- Sb₂Te₃ (antimony(III) telluride) (space group R-3m, #166), -3% equibiaxial strain in (0001): PET-MAD-S 1.6+D3(BJ) (machine-learned potential) energy relative to the unstrained cell 12.55 meV/atom, mean in-plane stress, positive in tension -2.126 GPa
- PtK₂C₂ (space group P-3m1, #164), uniaxial strain ∥ [11-20]: +3%, transverse dimensions constant: PET-OMat-S (machine-learned potential) energy relative to the unstrained cell 2.651 meV/atom, uniaxial stress, positive in tension 1.125 GPa
- A15 GaMo₃, +1.2% equibiaxial strain in (110): PET-OMAD-S (machine-learned potential) energy relative to the unstrained cell 5.254 meV/atom, mean in-plane stress, positive in tension 4.722 GPa
- HfZrO₄ (HZO) (space group Pc, #7), +1.5% equibiaxial strain in (100): PET-OMAD-S (machine-learned potential) energy relative to the unstrained cell 6.044 meV/atom, mean in-plane stress, positive in tension 5.535 GPa
- NiCo₄Fe₅ (space group Cmmm, #65), +0.8% equibiaxial strain in (001): PET-OMat-S (machine-learned potential) energy relative to the unstrained cell 0.343 meV/atom, mean in-plane stress, positive in tension 0.604 GPa
- MoWSe₂Te₂ (space group P-6m2, #187), [11-20] axis strained uniaxially by -2%: rev-vdW-DF2 energy relative to the unstrained cell 4.591 meV/atom, uniaxial stress, positive in tension -3.229 GPa
- rhombohedral perovskite AlBiO₃, +1.8% [0001]/[1-100] shear strain: DFT-PBE energy relative to the unstrained cell 0.620 meV/atom, shear stress 1.016 GPa
- Si2CGe (space group R3m), -3% uniaxial strain along [0001]: PET-OMat-S (machine-learned potential) energy relative to the unstrained cell 8.090 meV/atom, uniaxial stress, positive in tension -5.771 GPa
- Ga₂InScO₆ (space group P-3m1, #164), -1% equibiaxial strain in (10-10): DFT-PBE energy relative to the unstrained cell 1.839 meV/atom, mean in-plane stress, positive in tension -2.627 GPa
- AlCl₃ (aluminium chloride) (space group C2/m, #12), -2.25% equibiaxial strain in (001): PBE+D3(BJ) energy relative to the unstrained cell 7.414 meV/atom, mean in-plane stress, positive in tension -2.371 GPa
- cotunnite hafnia (space group Pnma, #62), -0.75% equibiaxial strain in (100): PET-MAD-S 1.6 (machine-learned potential) energy relative to the unstrained cell 1.479 meV/atom, mean in-plane stress, positive in tension -3.291 GPa
- AlGa₂InO₆ (space group R3, #146), +2.4% equibiaxial strain in (0001): SevenNet-0 (machine-learned potential) energy relative to the unstrained cell 14.11 meV/atom, mean in-plane stress, positive in tension 8.745 GPa